DFT results

[band alignment (HSE06, as a correction to r2SCAN+rVV10)] ordered Cs1.5K0.5TeO3(0001) (space group No. 164) (remark: about 0.5 eV less on a face of like energy): ΔE_c relative to Si (HSE06, lowest-energy surface) = 4.37 eV